Calculated properties

formula  symmetry  case  functional  ⟨dNN⟩ [Å]  mean distance between the lutetium site and the 8 closest atoms [Å]
Au4Lu  No. 139  using the LaAu4 cell parameters  DFT (PBEsol)  2.775  3.102